Crystal	Symmetry	Method	Remark	Energy of mixing from PtSn4 and CoSn4 in the Ccce structure [meV/atom]
CoPtSn8	C222	DFT (PBEsol)	doubtful	-0.508